Calculated properties

## tin zinc oxide (Sn3ZnO4) (Cmmm)
PBEsol results
density: 7.162 g/cm³
mean distance to the nearest neighbour: 2.291 Å
lattice constant a: 7.415 Å
lattice constant b: 9.508 Å
lattice constant c: 3.193 Å
mean distance from the Sn site to its 6 nearest neighbours: 2.513 Å

## ordered W0.5Mo0.5N (Pmm2), +4.5% shear strain between [010] and [100]
AM05 results
density of states within about 0.2 eV of the Fermi level: 0.517 states/eV per atom
mean Fermi velocity: 5.415 10⁵ m/s
energy relative to the unstrained cell: 8.813 meV/atom
shear stress: 5.958 GPa